First-principles data

ilmenite-type ZnTiO3 in R-3, (10-17) surface by r2SCAN+U → γ_surf 0.84 J/m2
silver magnesium indium selenide AgMg2InSe4 in No. 8, (1 0 0) slab by r2SCAN+rVV10 (remark: may be polar) → γ_surf 0.56 J/m2
CuAl2-type iron digermanide, (1 1 0) slab by r2SCAN → γ_surf 1.11 J/m2
erbium protactinium oxide ErPaO4 in No. 123, (1 0 0) slab by r2SCAN → γ_surf 1.19 J/m2
neodymium gallium silicide NdGaSi in No. 109, (1 1 0) slab by r2SCAN+rVV10 → γ_surf 1.28 J/m2
MnP-type iridium monosilicide, (0 1 0) slab by LDA → γ_surf 2.26 J/m2
Bi2O2(SO4) in C2/c, (10-1) surface by r2SCAN → γ_surf 0.43 J/m2
niobium sulfide Nb7S8 in No. 156, (11-21) slab by r2SCAN → γ_surf 1.07 J/m2
Er-Zr-Fe compound ErZr2Fe9 in No. 166, (10-14) slab by r2SCAN → γ_surf 2.36 J/m2
Nb5Cu in P4/mmm, (103) surface by r2SCAN → γ_surf 2.20 J/m2
TlZnPO4 (thallium zinc phosphate) in No. 4, (1 0 -1) slab by r2SCAN → γ_surf 0.48 J/m2
Y4SiN3 in No. 194, (21-30) slab by r2SCAN → γ_surf 1.37 J/m2